Crystal & System & Functional & Result \\
\hline
substitutional Sn at a lattice site 0.7 Å below the stepped Ir(211) surface & - & rev-vdW-DF2 & perpendicular height of tin measured from the outermost atoms of the clean surface -0.04 angstrom; off-site relaxation distance of tin 0.72 angstrom; distance from the tin atom to its nearest iridium neighbor 2.76 angstrom; Bader charge on Sn 0.79 e; largest atomic displacement in the host lattice 0.06 angstrom \\
Sn in place of one Ru atom 4.6 Å below the Ru(10-10) surface & - & rev-vdW-DF2 & perpendicular height of tin measured from the outermost atoms of the clean surface -4.57 angstrom; off-site relaxation distance of tin 0.02 angstrom; distance from the tin atom to its nearest ruthenium neighbor 2.72 angstrom; Bader charge on Sn 0.59 e; largest atomic displacement in the host lattice 0.10 angstrom \\
Co/Si-terminated CoSi2(110) with one Si atom 1.9 Å below the surface replaced by Sn & - & rev-vdW-DF2 & perpendicular height of tin measured from the outermost atoms of the clean surface -1.76 angstrom; off-site relaxation distance of tin 0.12 angstrom; distance from the tin atom to its nearest cobalt neighbor 2.45 angstrom; distance from the tin atom to its nearest silicon neighbor 2.71 angstrom; Bader charge on Sn 0.52 e; largest atomic displacement in the host lattice 0.26 angstrom \\
Sn-doped stepped Rh(211) (one substitutional dopant in the top plane) & - & rev-vdW-DF2 & perpendicular height of tin measured from the outermost atoms of the clean surface 0.29 angstrom; off-site relaxation distance of tin 0.30 angstrom; distance from the tin atom to its nearest rhodium neighbor 2.76 angstrom; Bader charge on Sn 0.53 e; largest atomic displacement in the host lattice 0.06 angstrom \\
Sn substituting for one Si atom at a depth of 4.2 Å in Si-terminated RhSi(011) (MnP structure) & indexed with b < a < c & rev-vdW-DF2 & perpendicular height of tin measured from the outermost atoms of the clean surface -4.20 angstrom; off-site relaxation distance of tin 0.20 angstrom; distance from the tin atom to its nearest rhodium neighbor 2.57 angstrom; distance from the tin atom to its nearest silicon neighbor 2.79 angstrom; Bader charge on Sn 0.71 e; largest atomic displacement in the host lattice 0.36 angstrom \\